La2Si2O7 in the amorphous state, reaction La-O + HF → La-F + H-O of one molecule with one La-O bond, at one 2.36 Å bond selected for low transition-state and product energies, attacked La coordinated by 7 O, leaving O by 3 La, La–O–La angles of 109° and 110° to the breaking bond by r²SCAN+rVV10 (remark: this method missed its lab check on reaction energies; a learned potential made the glass; other bonds change too; the search is unsure in glasses with a metal; the molecule falls apart with no barrier; the attacked bond doesn't fully break) -> free energy of reaction (each gas at 1 bar, 25 °C) -2.20 eV, free energy of reaction (each gas at 1 bar, 400 °C) -1.67 eV, free energy of reaction (each gas at 1 bar, 900 °C) -0.98 eV
porous OSG (SiCOH) with CH3/Si = 2/3 (Si27C18O45H54 cell), reaction Si-CH3 + H2O → Si-OH + CH4 of one molecule with one Si-CH3 bond, one bond chosen as representative, 1.84 Å long, coordination 3 O + 1 C at the attacked Si and 3 H + 1 Si at the leaving C, angles to the bond at that C 111°, 111°, 112° by r²SCAN+rVV10 (remark: this method missed its lab check on reaction energies; the glass is a bond-switching model) -> free energy of reaction (each gas at 1 bar, with the by-product removed to the gas, 25 °C) -1.15 eV, free energy of reaction (each gas at 1 bar, with the by-product removed to the gas, 400 °C) -1.08 eV, free energy of reaction (each gas at 1 bar, with the by-product removed to the gas, 900 °C) -0.99 eV
hydrogenated a-SiCN containing 39 atom % H (Si36N22C28H54 supercell), reaction Si-CH3 + HF → Si-F + CH4 of one molecule with one Si-CH3 bond, a single 1.86 Å bond, picked for its low TS energy, between the attacked Si (bound to 2 N, 2 C) and the leaving C (bound to 3 H, 1 Si, angles to the bond 110°, 111°, 112°) by r²SCAN+rVV10 (remark: this method missed its lab check on reaction energies; the glass is a bond-switching model) -> free energy of reaction (each gas at 1 bar, with the by-product removed to the gas, 25 °C) -1.53 eV, free energy of reaction (each gas at 1 bar, with the by-product removed to the gas, 400 °C) -1.50 eV, free energy of reaction (each gas at 1 bar, with the by-product removed to the gas, 900 °C) -1.43 eV
Si32P4O74 supercell representing PSG with Si/P = 8, reaction Si-O + H2 → Si-H + H-O of one molecule with one Si-O bond, at a typical Si–O–Si linkage of 137°, breaking bond 1.62 Å, target Si bonded to 4 O, leaving O to 2 Si by r²SCAN+rVV10 (remark: this method missed its lab check on reaction energies; the glass is a bond-switching model) -> free energy of reaction (each gas at 1 bar, 25 °C) 1.64 eV, free energy of reaction (each gas at 1 bar, 400 °C) 2.13 eV, free energy of reaction (each gas at 1 bar, 900 °C) 2.79 eV
amorphous SiO2 (OH/Si = 1/6, modeled as Si36O75H6), reaction Si-O + NH3 → Si-NH2 + H-O of one molecule with one Si-O bond, at a typical Si–O–Si linkage of 137°, breaking bond 1.62 Å, target Si bonded to 4 O, leaving O to 2 Si by r²SCAN+rVV10 (remark: this method missed its lab check on reaction energies; the glass is a bond-switching model) -> free energy of reaction (each gas at 1 bar, 25 °C) 1.23 eV, free energy of reaction (each gas at 1 bar, 400 °C) 1.83 eV, free energy of reaction (each gas at 1 bar, 900 °C) 2.58 eV
amorphous SiC:H with a hydrogen content of 42 at.% (simulation cell Si40C44H60), reaction Si-Si + HF → Si-F + H-Si of one molecule with one Si-Si bond, one 2.47 Å bond screened for low saddle-point energy, nearest neighbours 3 C plus 1 Si for the attacked Si and 3 C plus 1 Si for the leaving Si, whose remaining bonds lie 101°, 110° and 119° from this one by r²SCAN+rVV10 (remark: this method missed its lab check on reaction energies; the glass is a bond-switching model) -> free energy of reaction (each gas at 1 bar, 25 °C) -0.63 eV, free energy of reaction (each gas at 1 bar, 400 °C) -0.05 eV, free energy of reaction (each gas at 1 bar, 900 °C) 0.71 eV
InGaZnO4 in the amorphous state, reaction In-O + H2O → In-OH + H-O of one molecule with one In-O bond, one typical reaction site, bond length 2.19 Å, first shell of the attacked In: 6 O, of the leaving O: 4 In at 108°, 112° and 139° to the bond by r²SCAN+rVV10 (remark: this method missed its lab check on reaction energies; a learned potential made the glass; other bonds change too; the search is unsure in glasses with a metal; the attacked bond doesn't fully break) -> free energy of reaction (each gas at 1 bar, 25 °C) 1.13 eV, free energy of reaction (each gas at 1 bar, 400 °C) 1.80 eV, free energy of reaction (each gas at 1 bar, 900 °C) 2.66 eV
hybrid organosilica glass (SiCOH) with CH2 substituted for one in four bridging oxygens (simulation cell Si32C16O48H32), reaction Si-C + NH3 → Si-NH2 + H-C of one molecule with one Si-C bond, a single 1.88 Å bond, picked for its low TS energy, between the attacked Si (bound to 1 O, 3 C) and the leaving C (bound to 2 H, 2 Si, angles to the bond 103°, 112°, 120°) by r²SCAN+rVV10 (remark: this method missed its lab check on reaction energies; the glass is a bond-switching model) -> free energy of reaction (each gas at 1 bar, 25 °C) 0.12 eV, free energy of reaction (each gas at 1 bar, 400 °C) 0.68 eV, free energy of reaction (each gas at 1 bar, 900 °C) 1.38 eV
Al2O3 in the amorphous state, reaction Al-O + HBr → Al-Br + H-O of one molecule with one Al-O bond, scission of a representative 1.79 Å bond, with 4 O around the attacked aluminum and 3 Al around the leaving oxygen, whose other bonds lie 125° and 134° from it by r²SCAN+rVV10 (remark: this method missed its lab check on reaction energies; a learned potential made the glass; other bonds change too; the search is unsure in glasses with a metal; the molecule falls apart with no barrier) -> free energy of reaction (each gas at 1 bar, 25 °C) 3.85 eV, free energy of reaction (each gas at 1 bar, 400 °C) 4.49 eV, free energy of reaction (each gas at 1 bar, 900 °C) 5.32 eV
amorphous SiN:H containing 20 at.% hydrogen (modeled as Si44N62H26), reaction Si-N + H2O → Si-OH + H-N of one molecule with one Si-N bond, scission of a representative 1.76 Å bond, with 4 N around the attacked silicon and 3 Si around the leaving nitrogen, whose other bonds lie 120° and 122° from it by r²SCAN+rVV10 (remark: this method missed its lab check on reaction energies; the glass is a bond-switching model; other bonds change too; the attacked bond doesn't fully break) -> free energy of reaction (each gas at 1 bar, 25 °C) 1.97 eV, free energy of reaction (each gas at 1 bar, 400 °C) 2.65 eV, free energy of reaction (each gas at 1 bar, 900 °C) 3.54 eV